## interstitial H in the subsurface of Co/Si-terminated CoSi(100), 1.3 H atoms/nm², lowest-energy site 2.15–4.3 Å below the surface
rev-vdW-DF2 results
largest displacement of a host atom: 0.09 Å
strain energy of the host lattice: 0.17 eV

## H_i in a-In-Ga-Zn-O (In:Ga:Zn = 2:1:3), realization no. 4 of the 162-atom cell
HSE06 + transition-state theory with r2SCAN prefactors results
remark: a learned potential made the glass; the activation energy is too high, to judge by measurements; the highest saddle's energy is only estimated
activation energy of the defect's diffusivity (charge +1, 100 to 400 °C): 1.22 eV
log10 of the diffusivity's Arrhenius prefactor in cm²/s (charge +1, 100 to 400 °C): -1.3

## a-InGaZnO (In:Ga:Zn = 3:1:2), O atom (bonded to 2 In and 2 Zn; 2.57 Å from the defect) at an O vacancy holding one H (charge +1; as H on metal; the missing O was bonded to 3 In and 1 Zn; nearest metals Zn at 2.0 Å, In at 2.2 Å, In at 2.5 Å, In at 2.5 Å and In at 3.6 Å)
LAK on r2SCAN geometries results
remark: such values missed their lab check; a learned potential made the glass
quadrupole coupling C_Q of ¹⁷O: -1.46 MHz

## one Cu atom on free-standing monolayer 1T-ZrS2 with two S vacancies, one in each face and as close as they can be, where it lands
r2SCAN+rVV10 results
Bader charge of Cu: -0.35 e
Hirshfeld moment of Cu: 0.01 μB
net spin moment: 1 μB
shortest Cu-S distance: 2.26 Å
shortest Cu-Zr distance: 2.62 Å